First-principles data

cubic Sc2O3 (Ia-3), vacancy of O, in its lowest form at each charge | DFT-r2SCAN (remark: not checked against measurements) | (1+/0) defect level above the top of the valence band: 3.49 eV | pressure coefficient of the energy separation from the VBM up to the (+1/0) level: -3 meV/GPa | pressure dependence of the (+1/0) level depth below EC, d(EC − ET)/dP: 11 meV/GPa
Y,Sc-codoped polar orthorhombic (Pca2_1) ZrO2 with Y on 6.25% and Sc on 6.25% of the cation sites and compensating vacancies on 3.12% of the O sites, σ = 0, Zr28Y2Sc2O62 SQS (one configuration), monodomain, direction 1 = longest axis, direction 3 = +P defined from the fluorite structure | r2SCAN+rVV10 (remark: not checked against measurements; a more distorted form of the stress-free polar phase is lower) | stress-form piezoelectric constant (e33): -1.06 C m⁻² | stress-form piezoelectric constant (e31): -0.33 C m⁻² | stress-form piezoelectric constant (e32): -1.62 C m⁻² | stress-form piezoelectric constant (e15): 0.02 C m⁻² | stress-form piezoelectric constant (e24): 0.77 C m⁻²
aqueous cleavage of the Y-O bond of Y(OH)2(H2O)-OSi(OH)3 (a cluster model of a silicate of Y) by acid hydrolysis with H3O⁺, 3 more waters included explicitly, 1 mol dm⁻³ etchant, proceeds by hydrolysis | LC-ωPBE-D3(BJ)/SMD//B3LYP-D4 (remark: this method missed its lab check; includes the metal's uptake of water; the metal may hold too few waters; forms with a further bridge, which can be much lower, were left out) | Gibbs free energy of the reactant complex relative to the separated reactants at 25 °C: -82.4 kJ mol⁻¹ | Gibbs energy of activation Δ‡G from separated reactants (yttrium–oxygen bond cleavage, T = 25 °C): -48.1 kJ mol⁻¹ | relative free energy of the product complex (PC) at 25 °C, with the sum of the isolated reactants set to zero: -62.0 kJ mol⁻¹
an isolated pair of neutral Mn and Ga atoms, lowest electronic state found, relative to the separate atoms | scalar-relativistic MP2 (remark: not checked against measurements; less sure, as one determinant describes the pair poorly) | two-body interaction energy at 1.2 Å separation: 37.23 eV
transfer of CO from adsorbed Mo(CO) to the Mo(321) surface, leaving a Mo adatom | RPBE//rev-vdW-DF2 (remark: this method puts whole depositions too far uphill) | reaction energy for separately adsorbed reactants and products: 0.07 eV
cubic Y2O3 (Ia-3), Sr on Y's site, on the 8a site with 6 O neighbours at a mean 2.28 Å | r2SCAN with HSE06 band edges (remark: a further charge may be stable; this method missed its lab check) | highest stable charge q: 0.00 e | minimum stable charge state: -1 e
wurtzite GaN (P63mc), Si on Ga's site next to interstitial H, in its lowest form at each charge | DFT-r2SCAN (remark: the pair may not be bound; not checked against measurements) | (2+/0) defect level above the top of the valence band: 1.73 eV | pressure coefficient of the energy separation from the VBM up to the (+2/0) level: -18 meV/GPa | pressure dependence of the (+2/0) level depth below EC, d(EC − ET)/dP: 53 meV/GPa
gaseous IrO2(OH), name: hydroxodioxoiridium | B2GP-PLYP-D3(BJ)//ωB97X-D3(BJ) (remark: not checked against measurements) | vertical electron affinity EA_v: 1.42 eV | EA (adiabatic): 1.97 eV | vertical detachment energy (VDE) of the anion: 2.95 eV
antipolar orthorhombic (Pbca) HfO2 with Gd on 3.12% of the cation sites and F on 1.56% of the anion sites, stress-free, one quasi-random Hf31GdO63F cell | HSE06 on r2SCAN+rVV10 geometries (remark: not checked against measurements; 4f levels left out) | HOMO offset relative to the polar orthorhombic Pca2_1 phase, with levels aligned at the anions: -0.12 eV | CBO with respect to the polar Pca21 phase, aligned at the anions: -0.20 eV
BaZrO3 (perovskite), C2/c phase, (110) film, biaxial strain of 0%, a ≤ b in pseudocubic notation | r2SCAN+rVV10 (remark: this method missed its lab check; its symmetry isn't settled; r2SCAN+rVV10 missed a lab check of how strain shifts anatase's soft mode) | frequency of the soft mode polarized along a: 112 cm^-1 | frequency of the b-polarised soft phonon: 114 cm^-1 | soft phonon frequency for polarization along c: 112 cm^-1 | soft-mode fraction of the ionic dielectric constant along a: 0.13 | soft-mode fraction of the ionic dielectric constant along b: 0.50 | soft-mode fraction of the ionic dielectric constant along c: 0.39
non-crystalline In-Zn oxide of metal composition In:Zn = 1:5, O atom (bonded to 4 Zn; 3.20 Å from the defect) at interstitial H (charge +1; as a hydroxyl; nearest metals Zn at 2.4 Å, Zn at 2.5 Å, Zn at 2.6 Å, Zn at 2.6 Å and Zn at 2.7 Å) | DFT-r2SCAN (remark: not checked against measurements; a learned potential made the glass; includes a lasting rearrangement of the glass; without the cell's charged background, about 0.2 eV higher per unit of positive charge; with the core hole its sign may differ) | O 1s BE shift (initial state only) vs. mean O BE of the defect-free film: 0.21 eV | initial-state contribution to the O 1s binding energy shift, referenced to the same atom with no defect present: 0.01 eV
InGaZnO4 (amorphous, low density, 5.24 g/cm³), O atom (bonded to 1 In, 1 Ga and 1 Zn at 1.83 to 2.02 Å), melt-quench model no. 2, without defects | HSE06 on r2SCAN geometries (remark: such values missed their lab check; a learned potential made the glass) | ¹⁷O C_Q: 5.09 MHz
gas-phase dissociation InMe(SMe) → In(SMe) + CH3 | B2GP-PLYP-D3(BJ)//ωB97X-D3(BJ) (remark: not checked against measurements) | bond dissociation energy D_0: 0.77 eV
clean Ir(111), N atom (bonded to N, and to Ir of the surface) of intact adsorbed N2, θ = 0.98 nm⁻² | PBEsol ΔSCF on r2SCAN+rVV10 geometries | N 1s binding energy (referenced to the Fermi level, calibrated to one measured line): 400.61 eV
3R-tantalum carbosulfide | DFT-r2SCAN (remark: without dispersion, so weakly bound layers or chains may lie too far apart) | hexagonal lattice constant a: 3.286 Å | hexagonal lattice constant c: 26.691 Å
wurtzite-phase Al0.67Sc0.33N(0001) layer between two aluminum (111) contacts held at the same potential, 8 cation planes thick, ordered alloy with zigzag chains of the rarer cation, fcc Al strained to fit the film, abrupt single-domain model, with 1 N added for each outermost cation at its top interface, polarized away from the top interface, at the interface that the polarization points toward | r2SCAN+rVV10 (remark: not checked against measurements; an electrode reconstructed) | number of film-to-electrode Al–Al contacts, normalised by interface area: 3.6 per nm² | shortest contact length between film Al and electrode Al atoms: 2.77 Å | Al–Al distance averaged over contacts spanning the film–electrode interface: 2.77 Å | surface density of contacts between the film's Sc and the electrode's Al: 10.9 per nm² | shortest Sc(film)–Al(electrode) distance: 3.14 Å | average Sc–Al contact length (Sc in the film, Al in the electrode): 3.15 Å
YAG (yttrium aluminium garnet), Zn in an interstitial position | DFT-HSE06 (remark: a further charge may be stable; a lower state may be missing; this method missed its lab check) | highest stable charge q: 2 e | minimum stable charge state: 0.00 e
dissociation step *AlH(CH3) → *AlH + *CH3 on the (111) facet of Al3Sc terminated by both Al and Sc | RPBE//rev-vdW-DF2 (remark: this method puts whole depositions too far uphill) | reaction energy for separately adsorbed reactants and products: 0.64 eV
gaseous GeH3(NH2), name: aminogermane | binary-encounter-Bethe (BEB) theory on Hartree-Fock orbitals with an ωB97M-V threshold (remark: not checked against measurements) | total ionisation cross section σ_ion for 10 eV electrons: 0.0259 Å² | total ionisation cross section σ_ion for 12 eV electrons: 0.291 Å² | total ionisation cross section σ_ion for 15 eV electrons: 1.11 Å² | total ionisation cross section σ_ion for 20 eV electrons: 2.78 Å² | total ionisation cross section σ_ion for 30 eV electrons: 5.16 Å² | total ionisation cross section σ_ion for 50 eV electrons: 6.88 Å²
Al self-adatom on fcc Al(110), extended 160-site supercell, bulk-truncated surface | DFT-r2SCAN (remark: this method missed its lab check; this ideal face wouldn't be stable in equilibrium) | migration barrier along [-110]: 0.45 eV | migration barrier perpendicular to [-110]: 0.45 eV
monoclinic gallium sesquioxide, Mg atom occupying a Ga lattice site, charge state -1, on the octahedral gallium site | DFT-HSE06 | interatomic distance r between Mg and its 5th–6th closest O atoms: 2.14 Å | k_stretch(Mg–O) for the 5th–6th nearest O: 0.9 eV/Å²
a single V adatom on monolayer MoS2 | rev-vdW-DF2 (remark: the same calculation in r2SCAN+rVV10 missed its lab check on metal adatoms) | adsorption energy relative to the free atom (negative = bound): -2.642 eV
gaseous ReS3⁺, singlet, cation of: rhenium trisulfide | ωB97X-D3(BJ) | E_ZPE: 0.149 eV
W (Im-3m), interstitial I, under 1 bar of I2, if no compound forms | r2SCAN+rVV10 on rescaled r2SCAN geometries (remark: not checked against measurements; the small cell strains the interstitial, raising its energy) | log₁₀ solubility of I (I/host atomic ratio) at 100 °C: -203.0 | log₁₀ solubility of I (I/host atomic ratio) at 400 °C: -114.5 | log₁₀ solubility of I (I/host atomic ratio) at 800 °C: -73.4